Simulation summary

Calculations on a surface O atom (bonded to 3 Hf, and to Hf of the adsorbate; 1.3 Å below the adsorbate-free surface's top heavy atom) beside the adsorbed product of the step Hf(NMe2)3* → Hf(NMe2)2* + NMe2* (earlier: Hf(NMe2)4 dissociates at its bond to NMe2) on HfO2(-111) (monoclinic, clean surface) (surface concentration Γ = 0.76 nm⁻²) with r2SCAN on r2SCAN+rVV10 geometries (remark: the product may have lower forms) yield an O Bader charge (ground state) of -1.33 e and an atoms-in-molecules (AIM) charge on O with the core vacancy present and its charge counted of -0.82 e.

With r²SCAN, we obtain for a Ca–Si defect pair (CaY–SiY) in cubic Y2O3 (Ia-3, #206) (charge 0, on the Y site with 6 O at 2.25 to 2.33 Å, atom: O with 1 Si at 1.67 Å, 2 Y at 2.53 to 2.55 Å and 1 Ca at 2.78 Å, 1.7 Å from the defect) a net Bader charge on O in the ground state of -1.60 e and a change in O Bader charge relative to the perfect crystal of -0.13 e.

Calculations on an O atom (in C4H10AlO3; bonded to H, O and Al; donating an H bond to O) of the adsorbed product of the step O-AlEt2* + O3 → O-AlEt(CH2CH2-OOOH)* (earlier: AlEt3 monomer binds at O-H and loses Et as C2H6) on hydroxylated α-Al2O3(0001), with 15.3 bridging OH per nm² (coverage 0.73 per nm²) with r2SCAN on r2SCAN+rVV10 geometries (remark: the product may have lower forms; less sure, as electrons probably drifted into a level that the hole pulls down) yield an atoms-in-molecules (AIM) charge on O with the core vacancy present and its charge counted of -0.49 e and a screening electrons gained by the adsorbate with the core hole (Bader count, which overstates charge transfer) of 0.18.

Calculations on a S–Zr defect pair (SO–ZrSi) in alpha-quartz SiO2 (net charge +2 e) with r²SCAN yield a q_Bader(O) for one atom 1.5 Å from the defect center of -1.32 e, an average net Bader charge of 2 oxygen atoms at a distance of 2.2 Å from the defect centre of -1.38 e, a q_Bader(Si) for one atom 2.9 Å from the defect center of 3.11 e, a q_Bader(Si) for one atom 3.1 Å from the defect center of 3.21 e, a q_Bader(Si) for one atom 3.4 Å from the defect center of 3.22 e and a q_Bader(O) for one atom 3.5 Å from the defect center of -1.61 e.

With r²SCAN, we obtain for Sc on Hf's site next to Ti on Hf's site in HfZrO4 (Pc) (polar orthorhombic phase, Hf and Zr in alternate (001) planes, charge -1) a q_Bader(O) for one atom 0.9 Å from the defect center of -1.22 e, a q_Bader(O) for one atom 2.1 Å from the defect center of -1.31 e, a q_Bader(O) for one atom 2.4 Å from the defect center of -1.32 e, a q_Bader(O) for one atom 2.5 Å from the defect center of -1.28 e, a q_Bader(O) for one atom 2.6 Å from the defect center of -1.31 e and a q_Bader(O) for one atom 2.8 Å from the defect center of -1.31 e.

Calculations on an O atom (in C2CoNO3; bonded to N) of the adsorbed product of the step Co(CO)3(NO) → Co(CO)2(NO)* + CO on β-Si3N4(0001) with 6.0 NH2 and 6.0 NH per nm² (coverage 0.67 per nm²) with r2SCAN on r2SCAN+rVV10 geometries (remark: the product may have lower forms) yield an O Bader charge (ground state) of -0.53 e.

With r²SCAN, we obtain for a N–O defect pair (NP–OP) in cubic GaP (charge -1, atom: O with 3 Ga at 1.93 to 2.02 Å, part of the defect) a net Bader charge on O in the ground state of -1.17 e.

With r²SCAN, we obtain for a Ca–F defect pair (CaZr–FO) in monoclinic ZrO2 (O site (3 × Zr, 2.05–2.16 Å), q = -1) a q_Bader(O) for one atom 2.2 Å from the defect center of -1.35 e, an average net Bader charge of 2 oxygen atoms at a distance of 2.4 Å from the defect centre of -1.29 e, a q_Bader(O) for one atom 2.7 Å from the defect center of -1.36 e, a q_Bader(Zr) for one atom 2.8 Å from the defect center of 2.66 e, a q_Bader(O) for one atom 2.9 Å from the defect center of -1.35 e and a q_Bader(Zr) for one atom 3.1 Å from the defect center of 2.66 e.

Calculations on an O–Si defect pair (ON–SiB) in BN (F-43m, #216) (charge 0, atom: O with 2 B at 1.44 Å and 1 Si at 1.68 Å, part of the defect) with r²SCAN yield a net Bader charge on O in the ground state of -1.67 e.

Calculations on an O atom (in C2H7O3Sn; bonded to C and Sn, and to Zn of the surface; accepting an H bond from O) of the adsorbed product of the step O-Sn(OMe)3* + H2O → O-Sn(OH)(OMe)2* + MeOH (earlier: Sn(OMe)4 monomer binds at O-H and loses OMe as MeOH) on amorphous InGaZnO4 with 6.9 OH per nm² (coverage 0.86 per nm²) with r2SCAN on r2SCAN+rVV10 geometries (remark: one small patch, and a learned potential made the glass; the surface is metastable, as it has a lower form; the product may have lower forms) yield an O Bader charge (ground state) of -1.22 e, an atoms-in-molecules (AIM) charge on O with the core vacancy present and its charge counted of -0.74 e and a screening electrons gained by the adsorbate with the core hole (Bader count, which overstates charge transfer) of 0.25.

With r²SCAN, we obtain for a K substitutional on Ga (KGa) in monoclinic Ga2O3 (charge -2, on the Ga site with 6 O at 1.94 to 2.07 Å, atom: O with 2 Ga at 1.76 Å and 1 K at 2.29 Å, 2.3 Å from the defect) a net Bader charge on O in the ground state of -1.31 e and a change in O Bader charge relative to the perfect crystal of -0.01 e.

Calculations on an O atom (in C5H7O2; bonded to C, and to 2 La of the surface) of reacted acetylacetone (enol) (split into C5H7O2 (on La) and H (on O)) on hydroxylated hexagonal La2O3(0001) surface at a coverage of 10.0 OH nm⁻² (surface concentration Γ = 0.83 nm⁻²) with r2SCAN on r2SCAN+rVV10 geometries (remark: one of several forms of this termination; the surface is metastable, as it has a lower form; other products may be lower) yield an O Bader charge (ground state) of -1.27 e.